With r²SCAN, we obtain for SrIn2O4 in Ama2, No. 40 (ε_biax = +1.5% in the (001) plane) a largest In–ligand distance in the first coordination shell of 2.077 angstrom and an εzz (z normal to the (001) plane) of -0.757 %.
With BEEF-vdW, we obtain for BaMg2LaNi in P4/mmm, No. 123 a heat of formation of -0.13 eV/atom.
Calculations on Y2Co4In3 in P-3m1, No. 164 with PET-OMat-S (machine-learned potential) yield a volume per atom of 17.8 Å^3/atom.
With PBEsol+SOC, we obtain for CrPd2 in Fmmm, No. 69 a calculated bandgap energy of 0.00 eV.
With optB88-vdW, we obtain for Lu5BiS4 in Immm, No. 71 a density of states within about 0.2 eV of the Fermi energy of 0.410 states/eV per atom.
Calculations on Lu3CuO6 in P-1, No. 2 (under uniaxial strain of +1.5% in the [010] direction) with HSE06 yield a calculated bandgap energy of 1.85 eV.
Calculations on BaSrCu3O5 in C2/m (C2/m order with 100% unlike pairs) with r2SCAN-L (remark: doubtful: it includes the strain energy of another functional's geometry) yield a heat of formation of -1.61 eV/atom.
Calculations on YSi2 in C2/m, No. 12 with PET-MAD-S 1.6 (machine-learned potential) yield a heat of formation of -0.58 eV/atom.